Compound, Symmetry, Case, Method, Remark, Result
tantalum nitride, Fm-3m, "under (110)[1-10] shear, all other stress components relaxed", r2SCAN meta-GGA, "in r2SCAN the structure is unstable, or nearly so, even before it's strained", d(Ta–N) of the most stretched bond at shear strain γ = 0% 2.198 Å; d(Ta–N) of the most stretched bond at shear strain γ = 1.4% 2.214 Å; d(Ta–N) of the most stretched bond at shear strain γ = 3.5% 2.240 Å; d(Ta–N) of the most stretched bond at shear strain γ = 7% 2.288 Å; d(Ta–N) of the most stretched bond at shear strain γ = 10.5% 2.344 Å; d(Ta–N) of the most stretched bond at shear strain γ = 12.2% 2.373 Å
β-silicon nitride, P63/m, "point defect C_N, N site surrounded by 3 Si atoms averaging 1.73 Å away, m_tot(q = 0) = 1 μB, m_tot(q = -1) = 0 μB, q = -1 not in its ground-state configuration", HISS + one-dimensional multiphonon theory with HSE06 coupling, "other routes probably dominate; such values missed their lab check badly, and real capture can be far faster", "direct multiphonon hole capture cross-section at 300 K, charge state -1 6.5e-21 cm²"